Computed values

A sheet of HfSeS was studied in HSE03 (remark: doubtful: it includes the strain energy of another functional's geometry), where its enthalpy of mixing from the two-dimensional end members HfS<sub>2</sub> and HfSe<sub>2</sub> of the same structure type equals 2.721 meV atom⁻¹.
Mn incorporated on the Si sublattice (Mn<sub>Si</sub>) in monoclinic Ge<sub>5</sub>Si [P2<sub>1</sub>] (1 in 4) was studied in GGA-PBE, where its calculated HOMO-LUMO energy gap ΔE<sub>HL</sub> equals 0.000 eV.
SiGe [P1] was studied in r²SCAN, where its mean separation ⟨d⟩ between silicon and its 4 closest neighbors equals 2.414 Å.
orthorhombic GeSi<sub>3</sub>O<sub>8</sub> [Cmmm] was studied in SevenNet-0+D3(BJ) (machine-learned potential), where its average volume per atom equals 8 A^3/atom.
Within r²SCAN, an orthorhombic Mg<sub>3</sub>NiC<sub>4</sub>(010) slab [Immm] (8.6 Å film) (remark: doubtful: it includes the strain energy of another functional's geometry) is found to have a surface energy per unit area of 1.0 J/m2.
Within r2SCAN+rVV10, BaGaO2F [P4/mmm] is found to have an average volume per atom of 13 A^3/atom.
Within DFT-LDA, a 2D sheet of monoclinic SnBiSbTe<sub>4</sub> [C2/m] (1 layer) is found to have an ionization energy of 5.2 eV.
The (11-20) surface of InBNP [R3m] (8.5 Å film) was studied in HSE, where its calculated E<sub>g</sub> (direct) equals 0.908 eV.
Within rev-vdW-DF2, GeBiSbTe4 [R3m] is found to have an average volume per atom of 32 A^3/atom.
Neutral interstitial Mg (Mg<sub>i</sub>) in trigonal Mg<sub>2</sub>CdZn<sub>3</sub>O<sub>6</sub> [P3m1] (36-atom cell) was studied in GGA-PBE, where its maximum atomic displacement in the host lattice equals 2.389 Å.
a monoclinic NbWSi<sub>4</sub>(100) slab [C2/m] (8.0 Å film) was studied in rev-vdW-DF2 (remark: doubtful: it includes the strain energy of another functional's geometry), where its surface energy per unit area equals 2.2 J/m2.
Within GGA-PBE, hexagonal ScNbInC [P6<sub>3</sub>mc] is found to have a DOS within ~0.4 eV of E<sub>F</sub> of 0.388 states/eV per atom.
A neutral vacancy on the Si sublattice (V<sub>Si</sub>) (site 3 of 3) in monoclinic Ge<sub>3</sub>Si<sub>3</sub>N<sub>8</sub> [Pm] (28-atom cell, from the pure elements) was studied in rev-vdW-DF2 (remark: doubtful: it includes the strain energy of another functional's geometry), where its formation energy E<sub>f</sub> equals 11.4 eV.
Within TPSS, a neutral vacancy on the Ti sublattice (V<sub>Ti</sub>) (site 2 of 2) in orthorhombic HfTi<sub>2</sub>GeO<sub>8</sub> [Cmm2] (24-atom cell, from the pure elements) (remark: doubtful: it includes the strain energy of another functional's geometry) is found to have a formation energy E<sub>f</sub> of 15.5 eV.
A neutral vacancy on the Mo sublattice (V<sub>Mo</sub>) (site 2 of 2) in orthorhombic NbWMo<sub>2</sub>Se<sub>8</sub> [Pmm2] (24-atom cell, from the pure elements) was studied in vdW-DF (remark: doubtful: it includes the strain energy of another functional's geometry), where its formation energy E<sub>f</sub> equals 4.3 eV.
Within GGA-PBEsol, a rhombohedral Li<sub>3</sub>Ga<sub>2</sub>(0001) slab [R-3m] (18.4 Å film) is found to have an average nearest-neighbor distance of 2.625 Å, a separation of the film's two opposite outermost atomic planes of 17.06 Å and a shortest interatomic distance of 2.561 Å.
a molybdenum(110) slab (20.1 Å film) was studied in r²SCAN, where its surface energy per unit area equals 3.1 J/m2. Experimentally, Mo (bcc, Im-3m) has a mean surface energy of 2.2 J/m².
Within GGA-PBEsol, an orthorhombic W<sub>2</sub>GeSi<sub>3</sub>(010) slab [Amm2] (11.5 Å film) (remark: doubtful: it includes the strain energy of another functional's geometry) is found to have a surface energy per unit area of 2.4 J/m2.
Within r²SCAN, a neutral Zr-on-Ta antisite (site 1 of 2) in ZrTa2Nb3N6 [Cm] (36-atom cell, from the pure elements) is found to have a formation energy E<sub>f</sub> of -1.1 eV.
I on a lattice site (I<sub>Te</sub>) in trigonal tellurium [P3<sub>2</sub>21] (under +1% of biaxial strain in the (0001) plane, 3.7% I) was studied in r2SCAN+rVV10, where its calculated HOMO-LUMO energy gap ΔE<sub>HL</sub> equals 0.000 eV.
Within r²SCAN, rhombohedral lithium aluminide [R-3m] (under +2% of biaxial strain in the (111) plane) is found to have a DOS within ~0.4 eV of E<sub>F</sub> of 0.136 states/eV per atom.
an orthorhombic In<sub>3</sub>AsSb<sub>2</sub>(100) slab [Imm2] (6.9 Å film) was studied in GGA-PBE, where its ionization energy equals 4.7 eV.
a rhombohedral zinc germanium nitride(11-20) slab [R3m] (9.7 Å film) was studied in GGA-PBE, where its average nearest-neighbor distance equals 1.865 Å, its separation of the film's two opposite outermost atomic planes equals 8.676 Å and its shortest interatomic distance equals 1.756 Å.
Within PBE+D3(BJ), a 2D sheet of tetragonal cadmium chloride [P-4m2] (1 layer) is found to have a cleavage energy of 0.2 J/m2.
monoclinic AlGaP<sub>2</sub> [Cm] was studied in revPBE+D3(BJ), where its ΔE<sub>f</sub> equals -0.5 eV/atom.
Sn2S3Se [Cm] was studied in PBE+D3(BJ), where its average volume per atom equals 23 A^3/atom.
Within r2SCAN+rVV10, a 2D sheet of rhombohedral MnBi<sub>2</sub>Se<sub>2</sub>Te<sub>2</sub> [R-3m] (2 layers) is found to have a magnetic moment per atom of 0.7 μB per atom.
A 2D sheet of In<sub>2</sub>TeS was studied in GGA-PBEsol, where its cell parameter a equals 4.063 Å, its average nearest-neighbor distance equals 2.676 Å, its z<sub>max</sub> − z<sub>min</sub> of the atomic positions equals 5.337 Å and its mean separation ⟨d⟩ between sulfur and its 3 closest neighbors equals 2.573 Å.
orthorhombic FeCo<sub>3</sub>Ni<sub>4</sub>B<sub>4</sub> [Amm2] was studied in LAK, where its DOS within ~0.4 eV of E<sub>F</sub> equals 0.596 states/eV per atom, its spin polarization P close to the Fermi level equals -48.86 % and its largest atomic spin magnetic moment equals 2.916 μB.
Within HSE06@PBE, monoclinic sodium lanthanum tungstate [C2] is found to have a calculated widest band gap in the vicinity of the Fermi level of 5.951 eV and a calculated HOMO-LUMO energy gap ΔE<sub>HL</sub> of 5.951 eV. When NaLaW2O8 (I41/a) is measured, the optical gap is 4.07 eV (powder, UV absorption spectroscopy).
Si substituting for Sb in SbAs4 [C2/m] (1 in 6) was studied in GGA-PBE, where its cell parameter a equals 7.718 Å, its lattice constant b equals 3.894 Å, its c equals 16.01 Å, its average distance from the dopant site to its 6 nearest neighbors equals 2.871 Å and its change in average atomic volume equals -1.308 %.
The (001) surface of MnP-type NiSi [Pnma] (13.8 Å film) was studied in r²SCAN, where its DOS within ~0.2 eV of E<sub>F</sub> equals 0.389 states/eV per atom.